First-principles data

Task: estimate the r2SCAN+rVV10 result for MgZnBeS3 (P21/c).
Answer: heat of formation -1.1 eV per atom

Task: estimate the HSE06 result for MnBAs2O8 (C2).
Answer: heat of formation -1.6 eV per atom